Computed values

Eu₂ScNbO₇ in No. 74 by DFT (r2SCAN) => width of the fully spin-polarized energy window below the VBM 0.43 eV, absolute difference between majority- and minority-spin CBM energies 2.71 eV